Simulation summary

With a collision-limit estimate on r²SCAN-D4//PBE0-D3(BJ), we obtain for the gas-phase reaction Ag(iPr-fmd) → Ag + iPr-fmd (iPr-fmd: N,N'-diisopropylformamidinato) (remark: not checked against measurements) a log10 of the upper-bound first-order rate constant (s⁻¹) in the high-pressure limit at 200 °C of -3.7, a log10 of the upper-bound first-order rate constant (s⁻¹) in the high-pressure limit at 300 °C of 0.0 and a log10 of the upper-bound first-order rate constant (s⁻¹) in the high-pressure limit at 400 °C of 2.6.
With r²SCAN ΔSCF, we obtain for the Zn(Si) defect in diamond cubic elemental silicon (Fd-3m, #227) (charge -2, atom: Si with 1 Zn at 2.34 Å and 3 Si at 2.34 Å, 2.3 Å from the defect) (remark: such values missed their lab check; one k-point can split like atoms by about 0.3 eV; the frozen core may make Si's shifts 10 to 20% too large) a Si 2p BE shift vs. pristine crystal of -1.29 eV, an initial-state Si 2p binding-energy shift with respect to the pristine crystal of -1.27 eV and a final-state term of the Si 2p CLS (referenced to the defect-free bulk) of -0.02 eV.
With ωB97M-V/SMD//B3LYP-D4, we obtain for acid hydrolysis of the Ge–F bond in Ge(OH)3-F by aqueous H3O⁺ (3 additional explicit water molecules, 1 M etchant, associative pathway, not the lowest path found) (remark: this method missed its lab check; probably too high, as the hydronium must stay beside the bond) an overall free-energy barrier ΔG‡ (25 °C, largest climb from the reactants or any earlier minimum) of 72.9 kJ/mol.
Calculations on CH3CHNCH3* dissociation to CH3CNCH3* + H* over the Ru/Si-terminated CsCl-type RuSi(110) slab with r²SCAN+rVV10//rev-vdW-DF2 (remark: not checked against measurements) yield a ΔE_r (each adsorbed species calculated separately) of 0.01 eV.
With r2SCAN, we obtain for Al on W's site in a stack of amorphous SiO2 between W(110) electrodes with 1.8 more O per nm² (in the electrode's outer plane at interface 1, at a site bonded to 2 O + 8 W, 8.8×10¹³ per cm²) (remark: one site in one model; only its sign was checked against measurements) a ΔΦ_B,n (> 0 when the effective work function increases) of 0.05 eV.
Calculations on the reaction Ti(CH3)2Cp2* + H* → Ti(CH3)2(Cp)* + CpH* on Si-terminated C54-TiSi2(111) with optB88-vdW//rev-vdW-DF2 (remark: this method puts whole depositions too far uphill) yield a ΔE_r (each adsorbed species calculated separately) of 0.16 eV.
With CCSD(T)//ωB97X-D3(BJ), we obtain for the gas-phase dissociation CaMe → Ca + CH3 (remark: not checked against measurements) a BDE at 0 K of 1.39 eV.
With DD-PBE0 on HSE06 geometries, we obtain for the Zn(Ga)–Al(Ga) pair in indium gallium zinc oxide (P2/m, #10) (Ga and Zn ordered in rows, charge 0, spin 1/2, about Cs symmetry, nucleus: In with 6 O at 2.15 to 2.27 Å, 3.12 Å from the atom with the most spin) (remark: the isotropic part lacks core polarization) an indium-115 isotropic HFC constant of -12.7 MHz and an axial hyperfine parameter b for indium-115 (with A∥ = a + 2b) of -0.63 MHz.
With r²SCAN+rVV10//rev-vdW-DF2, we obtain for the reaction TaNI* → TaN* + I* on N-terminated ε-TaN(10-11) (remark: this method puts whole depositions too far uphill) a ΔE_r (each adsorbed species calculated separately) of -0.05 eV.
Calculations on gaseous Nb(tBu)F4 with PBE0-D3(BJ) yield a dipole moment μ of 2.80 D, an E(HOMO) of -7.97 eV, a calculated ε_LUMO − ε_HOMO of 5.22 eV, a zero-point correction of 340.5 kJ/mol, a standard molar entropy at 298 K of 468 J/(mol K) and a harmonic frequency of the strongest IR band of 677 cm-1.
With rev-vdW-DF2, we obtain for subsurface interstitial N under the Al-terminated RuAl(100) surface (the most weakly bound atom of an adsorbed layer of 5.6 N atoms/nm² (4 per cell), with the others left on the surface, most stable site up to 2.15 Å deep) (remark: metastable, as a structure with another adatom moved lies lower) a vertical offset of N above the highest atoms of the clean substrate of -1.25 Å, a d_min(N–Al) of 1.84 Å, a d_min(N–Ru) of 2.08 Å, a minimum separation between this N and the remaining N adatoms of 2.52 Å and a net Bader charge of N of -1.57 e.
Calculations on the V(Hf) defect in ferroelectric orthorhombic hafnium(IV) oxide (charge -1, spin 1/2, about C1 symmetry, nucleus: Hf with 7 O at 2.08 to 2.29 Å, 2.97 Å from the atom with the most spin) with DD-PBE0 on HSE06 geometries (remark: the state is in doubt; the electron may be partly the host's own) yield a Voronoi atomic spin population ρ of 0.008 electrons.
With r2SCAN, we obtain for O-site N in amorphous In-Ga mixed oxide ([In]:[Ga] = 1:5) (charge state 0, N–Ga bond lengths 1.89, 1.93 and 1.99 Å) (remark: a learned potential made the glass) a Bader charge on that N atom of -1.17 e.
Calculations on the isolated neutral Zn–Pb diatomic system (lowest-energy state found, zero impact parameter, as a function of c.m. collision energy) with scalar-relativistic ωB97M-V (remark: not checked against measurements; lacks spin-orbit coupling, which matters here) yield a turning-point distance for a collision energy of 1 eV of 2.119 Å, a turning-point distance for a collision energy of 3 eV of 1.940 Å, a turning-point distance for a collision energy of 10 eV of 1.687 Å, a turning-point distance for a collision energy of 30 eV of 1.434 Å and a turning-point distance for a collision energy of 100 eV of 1.161 Å.
Calculations on Al on Hf's site next to interstitial H in HfZrO4 (Pc) (polar orthorhombic phase, Hf and Zr in alternate (001) planes, charge -2, C1 symmetry, local vibrational mode: the highest of 3) with PBEsol at r²SCAN's lattice yield a harmonic frequency calculated in the 96-atom host supercell with one k-point of 1478 cm-1.
With r²SCAN+rVV10, we obtain for polar orthorhombic (Pca21) ZrO2 with Al on 6.25% of the cation sites, Y on 6.25% of the cation sites and compensating vacancies on 3.12% of the O sites (stress-free, one quasi-random Zr28Al2Y2O62 cell, single domain, axis 1 the long one and 3 along the polarization as counted from fluorite) (remark: not checked against measurements; a more distorted form of the stress-free polar phase is lower) an elastic stiffness constant C44 of 73 GPa, an elastic stiffness constant C55 of 55 GPa and an elastic stiffness constant C66 of 98 GPa.